HSE06 gives GaSe (Pnnm) a calculated smallest direct gap of 2.191 eV and a median photon energy of the optical transitions of 4.476 eV. As measured, GaSe (ε, P-6m2) has a smallest direct gap of 2.13 eV (single crystal, 4.2 K, magneto-optical absorption).